DFT results

According to HSE06, PtBa$_2$H$_4$ (I4/mmm, no. 139) has a nearest-neighbor distance averaged over all atoms of 2.198 Å, a unit-cell parameter a of 4.097 Å and a ⟨d$_{NN}$⟩ (Ba site, 8-fold coordination) of 2.762 Å.

At the MS0 level, Ru3As2 (P-3m1) shows an E$_f$ of -0.14 eV atom⁻¹.

At the AM05 level, PtYLiSi (F$\bar{4}$3m, no. 216) shows an E$_f$ of -0.84 eV atom⁻¹.

At the TM level, Cd$_6$MgO$_7$ (Imm2, no. 44) (remark: doubtful: it includes the strain energy of another functional's geometry) shows an E$_f$ of -1.24 eV atom⁻¹.

At the GGA-PBEsol level, AgNiTi$_2$ (Fm$\bar{3}$m, no. 225) shows a lowest ω$_{opt}$(Γ) (< 0 if imaginary) of 47.10 cm⁻¹.

At the GGA-PBEsol level, MoWHfTa (P4mm, no. 99) (remark: without LO-TO splitting) shows a top zone-centre optical mode of 208 cm⁻¹.

At the MS-PBEl level, NBrCl (P$\bar{1}$, no. 2) (remark: doubtful) shows an electron effective mass of 2.10 m_0.

According to r2SCAN+D4, AuNa$_4$IBrCl (P2/m, no. 10) (remark: doubtful) has a hole effective mass (harmonic mean over directions) of 0.791 m_0.